Calculated properties

pristine tungsten (100) surface, one impact of a neutral 8 eV He atom, incident along the normal, on a line that passes 0.77 Å from W at the top and 1.23 Å from W 1.5 Å below the top, slab at 0 K, depths below the host's highest atom, negative above it by r²SCAN molecular dynamics (remark: one trajectory, not a mean) => kinetic energy (KE) of the substrate atoms at a simulation time of 93.2 fs 0.08 eV
interstitial hydrogen in amorphous InGaZnO4 quenched at 3 K/ps, mean over sites by r2SCAN (remark: a learned potential made the glass; not checked against measurements; some of its traps are shallow in r2SCAN, and may ionise in a larger cell) => total energy of the O–H configuration with two electrons trapped nearby minus that of the hydride, both at charge -1 -0.24 eV
gaseous C6H5Br, name: bromobenzene by PBE0-D3(BJ)//ωB97X-D3(BJ) => vertical ionisation energy (VIE) 8.89 eV, adiabatic ionization potential 8.73 eV
H-covered Si(110), reaction Ga(CH3)3(g) + H* → Ga(CH3)2* + CH4(g) (exchange with a surface group; the two bonds swap partners) at a surface Si atom, 1.25 nm² cell by transition-state theory on HSE06-D3(BJ)//r²SCAN+rVV10 with a CCSD(T) cluster correction (remark: not checked against measurements) => base-10 log of the elementary-step rate constant, in s⁻¹, from the adsorbed initial state at 800 °C 4.7, base-10 log of the elementary-step rate constant, in s⁻¹, from the adsorbed initial state at 1000 °C 5.8
Mo(HN(CH3)2)(N(CH3)2)2(NH) adsorbed on Mo/N-terminated β-Mo2N(001) by rev-vdW-DF2 (remark: this method missed its lab check) => formation energy relative to Mo(s), CH4(g), NH3(g) and H2(g) 2.19 eV
one extra H2O molecule (intact or dissociated into two OH groups) in amorphous In-Ga-Zn-O (In:Ga:Zn = 1:2:1), at a site beside a void where it rests at charge 0 as two hydroxyls, with O bonded to Ga at 1.92 Å, Ga at 2.03 Å, and O bonded to Ga at 1.92 Å, Ga at 2.03 Å by DD-PBE0 (remark: a learned potential made the glass; not checked against measurements, and a related check on crystals missed; one site in one model; includes a lasting rearrangement of the glass) => energy of two hydroxyls relative to the intact molecule -0.40 eV
CoSi2 (space group Fm-3m), free-standing 0.71 nm thick (100) film, 5 atomic layers, both faces Si-terminated, with 7.1 H atoms/nm² adsorbed in an ordered layer on the top face by RPBE on rescaled r²SCAN geometries (remark: this method missed its lab check on elements' work functions) => (Φ_top + Φ_bottom)/2 4.64 eV
unsupported (100) nanosheet comprising 6 cationic layers of orthorhombic Pca21-Hf0.5Zr0.5O2, polar axis c, Hf and Zr in alternate planes, with 1 × (3 O replaced by 2 N) on each face per 26 Å² cell by r²SCAN+rVV10 (remark: not checked against measurements) => average bond length d_avg of N coordinated to 4 metal atoms at the surface with positive polarization charge 2.14 Å, mean Bader charge of 4-coordinate nitrogen at the positively polarised face -1.68 e, average bond length d_avg of O coordinated to 2 metal atoms at the surface with positive polarization charge 2.02 Å, mean Bader charge of 2-coordinate oxygen at the positively polarised face -1.30 e, average bond length d_avg of O coordinated to 4 metal atoms at the surface with positive polarization charge 2.22 Å, mean Bader charge of 4-coordinate oxygen at the positively polarised face -1.38 e
3-layer WS2 slab with the stacking sequence AbA BcB AbA, sites lettered from the bottom, anions in capitals, doped by two symmetric gates, carriers at 300 K, atoms held fixed, steps are vacuum above minus below, each extrapolated to the plane midway between the outermost atoms by rev-vdW-DF2 (remark: the same calculation in r2SCAN+rVV10 missed its lab check) => electrostatic potential difference across the stack at an electron concentration of 3×10¹³ cm⁻² 0.0 mV
C (carbon) (space group Fd-3m, No. 227), interstitial Na (Na_i), charge +1 by PBEsol (remark: from a small supercell, whose images affect the defect strongly) => Na self-force constant (same in all directions) 54.1 eV/Å²
reaction Ir(C2H4)2Cp(g) + 49/4 O2(g) → Ir(s) + 9 CO2(g) + 13/2 H2O(g) by RPBE//rev-vdW-DF2 (remark: this method missed its lab check, putting depositions too far uphill) => reaction energy without zero-point or thermal corrections -51.36 eV, reaction free energy ΔG(T = 200 °C, pi = 1 bar for each gas) -52.22 eV, reaction free energy ΔG(T = 300 °C, pi = 1 bar for each gas) -52.48 eV, reaction free energy ΔG(T = 400 °C, pi = 1 bar for each gas) -52.74 eV
CO2(a) → CO(a) + O(a) on the Mo(321) facet by rev-vdW-DF2 (remark: not checked against measurements) => reaction energy at infinite separation of the adsorbed species -1.21 eV
polar orthorhombic HfO2 (space group Pca2₁), (101) film at +3% biaxial strain, single domain, axis 1 the long one and 3 along the polarization as counted from fluorite by LDA (remark: not checked against measurements) => e31 piezoelectric coefficient -2.56 C/m2, e32 piezoelectric coefficient -1.62 C/m2, e15 piezoelectric coefficient -0.35 C/m2, e24 piezoelectric coefficient 0.79 C/m2
the gas-phase dissociation Mo(CO)5⁺ → Mo(CO)4 + CO⁺ by ωB97M-V//ωB97X-D3(BJ) (remark: not checked against measurements; far from the other functionals) => ΔE_diss(0 K) 7.86 eV
cubic indium sesquioxide, vacancy-N pair (V_In–N_O), in its lowest form at each charge by DD-r²SCAN (remark: not checked against measurements) => relaxation volume for q = +2, EF at the VBM 3.6 Å3, ΔV_rel (q = +2, EF = EC) 15.0 Å3, biaxial strain coefficient of the defect formation energy ((001) plane, tensile positive), lowest value over all orientations, charge state +2, Fermi energy at the valence-band edge -52 meV/%, largest (most positive) strain derivative of the formation energy among defect orientations, (001) biaxial tension, charge state +2, Fermi level at the valence band maximum -33 meV/%, strain sensitivity of the defect formation energy under [110] uniaxial tensile stress, signed minimum over orientations (q = +2, Fermi level at VBM) -31 meV/%, strain coefficient of the formation energy (tension positive) for uniaxial loading along [110] with free lateral relaxation, most positive over orientations, charge +2, Fermi level at EV 8 meV/%
clean (0001) surface of ruthenium, bis(ethylcyclopentadienyl)ruthenium adsorbed on a full inhibitor layer of butylamine (bound by BuNH2 → C4H10N* + ½ H2; 2.5 per nm²), 1.57 nm² cell by r²SCAN+rVV10 => minimum molecule–inhibitor H–H distance 2.05 Å, precursor Ru height above the top non-hydrogen atom of the undisturbed layer 2.1 Å, q_Bader of the adsorbed molecule -0.02 e
the third intermediate in the aqueous cleavage of the Si-N bond of Si(NHSiH3)(NH2)2-NHSiH3 (a cluster model of silicon nitride) by HF, 3 further explicit waters, etchant at 1 mol/L, associative path; at this point: adduct by ωB97M-V/SMD//B3LYP-D4 => bond order (Wiberg) of the Si–N linkage to the departing fragment 0.38, IAO partial charge of the central Si 1.76 e, IAO charge on the leaving N -0.95 e, WBI of the newly formed Si–F bond 0.47
NaBa2O (space group Cmme, No. 67), r2SCAN structure, axes a < c < b by LAK + Boltzmann transport with a constant mean free path (remark: not checked against measurements; without dispersion, so weakly bound layers or chains may lie too far apart) => relative resistivity change in a transverse magnetic field (orbital effect, averaged over three axes, B times mean free path of 100 T nm) 1.9 %, relative resistivity change in a transverse magnetic field (orbital effect, averaged over three axes, B times mean free path of 1000 T nm) 48 %, orbital Δρ∥/ρ0 averaged over three axes at Bℓ = 100 T·nm 0.83 %, orbital Δρ∥/ρ0 averaged over three axes at Bℓ = 1000 T·nm 18 %
Ni2Al3 (space group P-3m1, No. 164), vacancy-mediated Ni self-diffusion jump, 4.15 Å jump with fractional vector 0.33, 0.67, 0.71 by LAK + a wind-force scattering model (remark: the same calculation in r2SCAN missed its lab check; its sign is often wrong in transition metals; the jump passes through an intermediate minimum) => electromigration wind-force coefficient K, Z*_wind × ρ, with j parallel to the jump vector (negative = force in the direction of electron flow) -309 micro-ohm cm
gas-phase reaction P(vinyl)3 → PH(vinyl)2 + C2H2 by CCSD(T)//PBE0-D3(BJ) (remark: not checked against measurements) => enthalpy of reaction at 298 K 159.8 kJ mol⁻¹
4H-silicon carbide (space group P6_3mc, No. 186), As diffusing interstitially, path: the lowest for long-range travel within one plane, charge +1 by PBEsol (remark: a change of spin could lower the barrier; a rival form or path lies close; the supercell may bias an open shell's anisotropy; not checked against measurements) => dE_m/dε for in-plane biaxial strain, (001) plane (ε > 0 in tension) 22 meV/%, minimum strain derivative of the migration barrier over orientations, uniaxial stress along [100] (tensile strain positive) 5 meV/%, max. dE_m/dε over orientations (uniaxial stress ∥ [100], tensile ε > 0) 16 meV/%
wurtzite-type Al0.83Sc0.17N with gadolinium substituted on 8.33% of the cation sites, stress-free, one quasi-random Al36Sc8Gd4N48 cell, single domain by r2SCAN (remark: the same calculation in r2SCAN+rVV10 missed its lab check) => piezoelectric strain constant d33 12.6 pm/V, piezoelectric strain constant d31 -4.9 pm/V, piezoelectric strain constant d15 -3.2 pm/V, piezoelectric strain coefficient d33,f of a laterally clamped film, along c 7.89 pm/V
clean c-TaN(100) with a distorted structure, C atom (bonded to 3 H and Si; one of 3 alike) of intact adsorbed SiMe3Cl, coverage 0.65 per nm² by r²SCAN ΔSCF on r²SCAN+rVV10 geometries (remark: not checked against measurements; the thin slab distorts; the surface is metastable, as it has a lower form; the slab is probably too thin, so it may be 0.4 eV off; at best metastable, as a reacted form is lower) => initial-state part of the C 1s shift (relative to C bonded to 3 H and Si in gaseous SiMe3Cl, after adding the adsorbate-free surface's work function) 0.93 eV
wurtzite AlN co-doped with Zn (16.7% of cation sites) and Zr (16.7% of cation sites), (0001) film at -1% biaxial strain, one quasi-random Al32Zn8Zr8N48 cell, single domain by PBEsol (remark: not checked against measurements) => e33 piezoelectric coefficient 1.93 C/m2, e31 piezoelectric coefficient -0.75 C/m2, e15 piezoelectric coefficient -0.42 C/m2, e31,eff of a substrate-clamped thin film -1.66 C/m2